Simulation summary

1. cubic C1 Sm3 Tl1 (Pm$\bar{3}$m, cubic): r2SCAN+SOC (remark: The undoped crystal's own electrons and holes change the coefficient by 10 μV/K or more up to 10²⁰ per cm³ at 300 K, up to 10²¹ at 600 K and up to 10²¹ at 900 K, and the second set's often at heavier doping and lower temperature too. Those values hang on the overlap, and on giving electrons and holes the same relaxation time. r2SCAN can close a real gap. In the DFT code and without spin-orbit coupling, HSE06 gives these bands no gap) 300 K thermoelectric power (TEP) without doping 18 uV/K, 600 K thermoelectric power (TEP) without doping 14 uV/K, 900 K thermoelectric power (TEP) without doping 9 uV/K
2. SrGa2Te4 (Cccm): r2SCAN+SOC (remark: The undoped crystal's own electrons and holes change the coefficient by 10 μV/K or more up to 10¹⁸ per cm³ at 600 K and up to 10¹⁹ at 900 K, and the second set's often at heavier doping and lower temperature too. Those values, of which some even have their sign reversed, hang on the gap, and on giving electrons and holes the same relaxation time. r2SCAN usually makes a gap too narrow. HSE06 gives these bands a gap of 0.85 eV) intrinsic Seebeck coefficient along the c axis at 300 K -707 uV/K, intrinsic Seebeck coefficient along the c axis at 600 K -352 uV/K, intrinsic Seebeck coefficient along the c axis at 900 K -243 uV/K
3. monoclinic Ba3 Ca2 Sr1 Te6 (C2/m, monoclinic): HSE06+SOC 900 K thermoelectric power (TEP) without doping -294 uV/K
4. ErHCl (R-3m): r2SCAN+SOC (remark: The undoped crystal's own electrons and holes change the coefficient by 10 μV/K or more up to 10²⁰ per cm³ at 300 K, up to 10²⁰ at 600 K and up to 10²¹ at 900 K, and the second set's often at heavier doping and lower temperature too. Those values, of which some even have their sign reversed, hang on the overlap, and on giving electrons and holes the same relaxation time. r2SCAN can close a real gap. In the DFT code and without spin-orbit coupling, HSE06 gives these bands no gap) 300 K thermoelectric power (TEP) without doping -23 uV/K, 600 K thermoelectric power (TEP) without doping -33 uV/K, 900 K thermoelectric power (TEP) without doping -36 uV/K
5. orthorhombic Ag$_3$PS$_4$ (silver tetrathiophosphate) (Pmn2$_1$, orthorhombic): r2SCAN+SOC 900 K thermoelectric power (TEP) without doping -634 uV/K
6. trigonal Y$_2$CH$_2$ (P$\bar{3}$m1, trigonal): r2SCAN+SOC (remark: The undoped crystal's own electrons and holes change the coefficient by 10 μV/K or more up to 10²⁰ per cm³ at 300 K, up to 10²⁰ at 600 K and up to 10²⁰ at 900 K, and the second set's often at heavier doping and lower temperature too. Those values, of which some even have their sign reversed, hang on the overlap, and on giving electrons and holes the same relaxation time. r2SCAN can close a real gap. HSE06 gives these bands no gap) intrinsic a-axis thermopower at 300 K -24 uV/K, intrinsic a-axis thermopower at 600 K -33 uV/K, intrinsic a-axis thermopower at 900 K -35 uV/K, intrinsic Seebeck coefficient along the c axis at 300 K -32 uV/K, intrinsic Seebeck coefficient along the c axis at 600 K -49 uV/K, intrinsic Seebeck coefficient along the c axis at 900 K -59 uV/K
7. monoclinic Cu2 S1 Si1 Te3 Zn1 (Cm, monoclinic): r2SCAN+SOC (remark: The undoped crystal's own electrons and holes change the coefficient by 10 μV/K or more up to 10¹⁸ per cm³ at 600 K and up to 10¹⁹ at 900 K, and the second set's often at heavier doping and lower temperature too. Those values, of which some even have their sign reversed, hang on the gap, and on giving electrons and holes the same relaxation time. r2SCAN usually makes a gap too narrow. HSE06 gives these bands a gap of 1.02 eV) intrinsic Seebeck coefficient along the least conductive principal axis at 300 K -586 uV/K, intrinsic Seebeck coefficient along the least conductive principal axis at 600 K -340 uV/K, intrinsic Seebeck coefficient along the least conductive principal axis at 900 K -224 uV/K
8. triclinic C$_8$H$_5$N$_4$NaO$_4$ (P$\bar{1}$, triclinic): r2SCAN+SOC (remark: The holes are so heavy that they may hop rather than move in bands, which the calculation assumes) 900 K thermoelectric power (TEP) without doping -452 uV/K
9. Ba2ZnAsN (P21/m): r2SCAN+SOC (remark: The undoped crystal's own electrons and holes change the coefficient by 10 μV/K or more up to 10¹⁸ per cm³ at 900 K, and the second set's often at heavier doping and lower temperature too. Those values hang on the gap, and on giving electrons and holes the same relaxation time. r2SCAN usually makes a gap too narrow. HSE06 gives these bands a gap of 1.31 eV) 600 K thermoelectric power (TEP) without doping 295 uV/K, 900 K thermoelectric power (TEP) without doping 178 uV/K
10. Ge3SeS2 (P21/m): r2SCAN+SOC (remark: The undoped crystal's own electrons and holes change the coefficient by 10 μV/K or more up to 10¹⁸ per cm³ at 600 K and up to 10¹⁹ at 900 K, and the second set's often at heavier doping and lower temperature too. Those values, of which some even have their sign reversed, hang on the gap, and on giving electrons and holes the same relaxation time. r2SCAN usually makes a gap too narrow. HSE06 gives these bands a gap of 0.88 eV) 300 K thermoelectric power (TEP) without doping -599 uV/K, 600 K thermoelectric power (TEP) without doping -311 uV/K, 900 K thermoelectric power (TEP) without doping -217 uV/K
11. monoclinic Ag1 As2 (P2$_1$/c, monoclinic): r2SCAN+SOC (remark: The undoped crystal's own electrons and holes change the coefficient by 10 μV/K or more up to 10¹⁸ per cm³ at 600 K and up to 10¹⁹ at 900 K, and the second set's often at heavier doping and lower temperature too. Those values, of which some even have their sign reversed, hang on the gap, and on giving electrons and holes the same relaxation time. r2SCAN usually makes a gap too narrow. HSE06 gives these bands a gap of 0.95 eV) intrinsic Seebeck coefficient along the least conductive principal axis at 300 K -811 uV/K, intrinsic Seebeck coefficient along the least conductive principal axis at 600 K -317 uV/K, intrinsic Seebeck coefficient along the least conductive principal axis at 900 K -170 uV/K
12. Hg2CdSe3 (Cc): r2SCAN+SOC (remark: The undoped crystal's own electrons and holes change the coefficient by 10 μV/K or more up to 10¹⁹ per cm³ at 300 K, up to 10²⁰ at 600 K and up to 10²⁰ at 900 K, and the second set's often at heavier doping and lower temperature too. Those values, of which some even have their sign reversed, hang on the gap, and on giving electrons and holes the same relaxation time. r2SCAN can close a real gap) 300 K thermoelectric power (TEP) without doping -70 uV/K, 600 K thermoelectric power (TEP) without doping -64 uV/K, 900 K thermoelectric power (TEP) without doping -58 uV/K